Calculated properties

According to r²SCAN+rVV10 shifted to the HSE06 gap, C7H10AgN3O3 in P-1 has an index of refraction at 589 nm for light polarized 41° from the c-axis of 1.65, a real part of the refractive index at 589 nm with the electric field 41° off the a axis of 1.88 and a real part of the refractive index at 589 nm with the electric field 49° off the a axis of 1.92.